Computed values

We ran LAK on r2SCAN geometries on antimony-doped In2O3 (Ia-3) containing 9.5×10²⁰ cm⁻³ of substitutional Sb_In (3.12% of that sublattice) (periodic array of neutral dopants, site beside 6 O, at the undoped r2SCAN lattice, site symmetry -3, no spin-orbit coupling) (remark: the same calculation in HSE06 missed its lab check; another form is close in energy, and other methods may prefer it) and found that its calculated energy gap change of the dopant-free host with an equal number of excess electrons in a homogeneous neutralizing background is -0.015 eV, its shift of the absorption edge to higher energy in the dopant-free host with the same number of extra electrons in jellium is 1.671 eV, its electron effective mass from the plasma frequency (undoped host in jellium, same n) is 0.462 m0 and its unscreened ω_p of the jellium-compensated pristine host at equal electron concentration is 2.39 eV.
We ran TASK on r2SCAN geometries on Be-doped GaAs (F-43m, 6.9×10²⁰ cm⁻³, 3.12% of Ga sites substituted) (periodic array of neutral dopants, at the undoped r2SCAN lattice, no spin-orbit coupling) (remark: the same calculation in HSE06 missed its lab check) and found that its calculated carrier-induced bandgap shift at matched hole density (undoped host, uniform neutralising background) is 0.009 eV, its upward shift of the absorption onset energy (pristine host, same hole density, uniform neutralising background) is 0.429 eV, its optical effective mass m*_opt of the dopant-free host with as many holes and a uniform neutralizing background is 0.402 m0 and its ħω_p (unscreened, undoped host with jellium background, equal hole density) is 1.54 eV.
When Mo-site-doped 2H-MoSe2 (P63/mmc) with an atomic ratio Ta/(Mo + Ta) of 3.12% (5.0×10²⁰ cm⁻³) (bulk layered crystal, periodic array of neutral dopants, at the undoped r2SCAN+rVV10 lattice, no spin-orbit coupling) is calculated with TASK on r2SCAN+rVV10 geometries (remark: the same calculation in HSE06 missed its lab check), the calculated carrier-induced bandgap shift at matched hole density (undoped host, uniform neutralising background) is 0.005 eV.
When 4H-SiC (P63mc) with N on 2.08% of the C sites (1.0×10²¹ cm⁻³) (periodic array of neutral dopants, site beside 4 Si (quasi-cubic), at the undoped r2SCAN lattice, site symmetry 3m, no spin-orbit coupling) is calculated with r²SCAN (remark: the same calculation in HSE06 missed its lab check; another form is close in energy, and other methods may prefer it), the calculated energy gap change of the dopant-free host with an equal number of excess electrons in a homogeneous neutralizing background is -0.009 eV, the electron effective mass from the plasma frequency (undoped host in jellium, same n) is 0.429 m0 and the unscreened ω_p of the jellium-compensated pristine host at equal electron concentration is 1.80 eV.
When hexagonal GaN (P63mc) in which O substitutes for 2.08% of the N (dopant concentration 9.2×10²⁰ cm⁻³) (periodic array of neutral dopants, at the undoped r2SCAN lattice, no spin-orbit coupling) is calculated with LAK on r2SCAN geometries (remark: the same calculation in HSE06 missed its lab check), the calculated energy gap change of the dopant-free host with an equal number of excess electrons in a homogeneous neutralizing background is -0.016 eV, the shift of the absorption edge to higher energy in the dopant-free host with the same number of extra electrons in jellium is 1.277 eV, the electron effective mass from the plasma frequency (undoped host in jellium, same n) is 0.419 m0 and the unscreened ω_p of the jellium-compensated pristine host at equal electron concentration is 1.74 eV.
We ran HSE06 on r2SCAN+rVV10 geometries on 2H-MoTe2 (P63/mmc) with Nb on 12.5% of the Mo sites (1.6×10²¹ cm⁻³) (bulk layered crystal, periodic array of neutral dopants, at the undoped r2SCAN+rVV10 lattice, no spin-orbit coupling) (remark: this method missed its lab check) and found that its calculated carrier-induced bandgap shift at matched hole density (undoped host, uniform neutralising background) is -0.039 eV.
When InGaZnO4 (R3m) with Sn on 6.25% of the In sites (7.7×10²⁰ cm⁻³) (crystal with Ga and Zn in separate layers, periodic array of neutral dopants, at the undoped r2SCAN lattice, no spin-orbit coupling) is calculated with LAK on r2SCAN geometries (remark: the same calculation in HSE06 missed its lab check), the calculated energy gap change of the dopant-free host with an equal number of excess electrons in a homogeneous neutralizing background is 0.010 eV, the shift of the absorption edge to higher energy in the dopant-free host with the same number of extra electrons in jellium is 0.990 eV, the electron effective mass from the plasma frequency (undoped host in jellium, same n) is 0.393 m0 and the unscreened ω_p of the jellium-compensated pristine host at equal electron concentration is 1.64 eV.
We ran HSE06 on r2SCAN geometries on S-doped InP (F-43m, 6.25% of P sites substituted, 1.2×10²¹ cm⁻³) (periodic array of neutral dopants, at the undoped r2SCAN+rVV10 lattice, no spin-orbit coupling) (remark: this method missed its lab check) and found that its calculated energy gap change of the dopant-free host with an equal number of excess electrons in a homogeneous neutralizing background is -0.054 eV.
When InP (F-43m) with Te on 6.25% of the P sites (1.2×10²¹ cm⁻³) (periodic array of neutral dopants, at the undoped r2SCAN+rVV10 lattice, no spin-orbit coupling) is calculated with TASK on r2SCAN geometries (remark: the same calculation in HSE06 missed its lab check), the calculated energy gap change of the dopant-free host with an equal number of excess electrons in a homogeneous neutralizing background is -0.042 eV.
When zirconium-doped In2O3 (Ia-3) containing 9.5×10²⁰ cm⁻³ of substitutional Zr_In (3.12% of that sublattice) (periodic array of neutral dopants, site beside 6 O, at the undoped r2SCAN lattice, site symmetry 2, no spin-orbit coupling) is calculated with TASK on r2SCAN geometries (remark: the same calculation in HSE06 missed its lab check; another form is close in energy, and other methods may prefer it), the calculated energy gap change of the dopant-free host with an equal number of excess electrons in a homogeneous neutralizing background is -0.053 eV, the shift of the absorption edge to higher energy in the dopant-free host with the same number of extra electrons in jellium is 1.084 eV, the electron effective mass from the plasma frequency (undoped host in jellium, same n) is 0.395 m0 and the unscreened ω_p of the jellium-compensated pristine host at equal electron concentration is 1.83 eV.
When Si3Ge:As (P-4m2, [As] = 2.5×10²⁰ cm⁻³, 2.08% of Ge sites) (ordered alloy, periodic array of neutral dopants, at the undoped r2SCAN lattice, no spin-orbit coupling) is calculated with TASK on r2SCAN geometries (remark: the same calculation in HSE06 missed its lab check), the calculated energy gap change of the dopant-free host with an equal number of excess electrons in a homogeneous neutralizing background is -0.010 eV.
When 2H-MoSe2 (P63/mmc) with Cl on 2.08% of the Se sites (6.7×10²⁰ cm⁻³) (bulk layered crystal, periodic array of neutral dopants, at the undoped r2SCAN+rVV10 lattice, no spin-orbit coupling) is calculated with r2SCAN on r2SCAN+rVV10 geometries (remark: the same calculation in HSE06 missed its lab check), the calculated energy gap change of the dopant-free host with an equal number of excess electrons in a homogeneous neutralizing background is -0.002 eV.